DFT results

Q: What does MACE-MPA-0 (machine-learned potential) give for LaNiZn₂ in Cmmm, orthorhombic?
A: The energy of formation is -0.37 eV/atom.

Task: estimate the MACE-MPA-0+D3(BJ) (machine-learned potential) result for HfSiN₂O in Cc, monoclinic.
Answer: energy of formation -1.93 eV/atom

Task: estimate the TPSS result for TiZr2NbSi4 in Pmm2 (remark: doubtful: it includes the strain energy of another functional's geometry).
Answer: energy of formation -0.56 eV/atom

Q: What does LAK give for Sc₂GaAlO₆ in Cm, monoclinic (remark: doubtful: it includes the strain energy of another functional's geometry)?
A: The energy of formation is -3.19 eV/atom.

Q: What does r2SCAN give for Cu₄SnP₄ in P4̄3m, cubic?
A: The energy of formation is 0.09 eV/atom.

Q: What does PBE give for W3Mo3B2P2 in Amm2?
A: The energy of formation is -0.25 eV/atom.

Task: estimate the vdW-DF-cx result for Cu₃PO₄F₃ in R3, rhombohedral.
Answer: energy of formation -1.39 eV/atom

Q: What does MACE-MPA-0 (machine-learned potential) give for Co₁₀NiCu in P3m1, trigonal?
A: The energy of formation is 0.02 eV/atom.